Calculated properties

crystal	symmetry	case	method	remark	result	experiment
InTeS2	R-3m, rhombohedral	(11-20) surface plane, 3.8 Å film	HSEsol	doubtful	theoretical smallest direct gap 0.639 eV	-
HfSnO4	-	(001) thin film, about 10 Å thick (on the ordered crystal's own axes), with Se for the outermost O	HSEsol	-	theoretical smallest direct gap 0.855 eV	-
CaAl2Se4	-	(100) thin film, about 7 Å thick (on the ordered crystal's own axes), with S for the outermost Se	HSE06	-	theoretical smallest direct gap 4.197 eV	-
InBP2	P3m1, trigonal	(11-20) surface plane, 9.0 Å film	HSE06	-	theoretical smallest direct gap 1.365 eV	-
Ag2AlBO4	I-4	(100) surface, 4.8 Å film	optPBE-vdW	-	theoretical smallest direct gap 2.011 eV	-
Sn4PtS8Se2	Cm, monoclinic	-	OFR2	-	theoretical smallest direct gap 1.319 eV	-
CsNaPtAs2	Cmcm, orthorhombic	(100) surface plane, 13.6 Å film	r2SCAN	-	theoretical smallest direct gap 0.556 eV	-
HgTl4S2	P-1, triclinic	-	HSE06	-	theoretical smallest direct gap 1.530 eV	-
CsBeCl3	C2/m, monoclinic	(110) surface plane, 20.9 Å film	r2SCAN+D3(BJ)	-	theoretical smallest direct gap 6.197 eV	-
NaLaSe2	R-3m, rhombohedral	-	sX-LDA	-	theoretical smallest direct gap 3.033 eV	-
SrTl2O2	R-3m, rhombohedral	2D slab, 3 layers	r2SCAN+D4	-	theoretical smallest direct gap 2.319 eV	-
Pb4SnSSe4	R3m, rhombohedral	(11-20) surface plane, 4.3 Å film	PBEsol	-	theoretical smallest direct gap 1.410 eV	-
LiN3	R-3m, rhombohedral	-	sX-LDA	-	theoretical smallest direct gap 5.105 eV	-
ordered GaP0.2As0.6Sb0.2	Cm, monoclinic	(010) surface plane, 4.0 Å film	HSE06	-	theoretical smallest direct gap 2.328 eV	-
CsY2TlSe4	P-6m2, hexagonal	(11-20) surface plane, 6.2 Å film	HSE06	-	theoretical smallest direct gap 2.391 eV	-
ordered ZrS0.5SeTe0.5	Cm, monoclinic	2D slab, 2 layers	HSE06+D3(BJ)	-	theoretical smallest direct gap 0.562 eV	-
Bi2O2S	Pnnm, orthorhombic	-	HSE06	-	theoretical smallest direct gap 2.102 eV	-
HfPt2S6	R-3	sheet, 1 layer	evGW0@r2SCAN	-	theoretical smallest direct gap 3.353 eV	-
ZrPbO4	I4_1md, tetragonal	(110) surface plane, 9.8 Å film	TASK	-	theoretical smallest direct gap 2.239 eV	-
SrBe2PAs	I4mm	-	HSE03	-	theoretical smallest direct gap 1.236 eV; hole mass (harmonic mean over directions) 0.236 m_e	-
ordered AlAs0.5Sb0.5	P3m1, trigonal	(11-20) surface plane, 6.3 Å film	HSE12	-	theoretical smallest direct gap 1.522 eV	-
CeTi2O6	P-31m, trigonal	(11-20) surface plane, 5.1 Å film	HSE12	-	theoretical smallest direct gap 4.177 eV	bulk CeTi2O6 (C2/m): band gap = 2.7 eV
Pb4GeTe5	I4	(100) surface, 15.0 Å film	HSE06	-	theoretical smallest direct gap 1.435 eV	-
SrCuAs	-	(11-20) film, about 8 Å thick (on the ordered crystal's own axes)	LDA	-	theoretical smallest direct gap 0.284 eV	-